Q: What does GGA-PBEsol give for a neutral Mg antisite on the Hf site (Mg_Hf) (site 2 of 2) in MgHf3Pd12 in P4/mmm, tetragonal (32-site supercell, all Δμ = 0 relative to the elemental phases)?
A: The defect formation energy is 2.0 eV.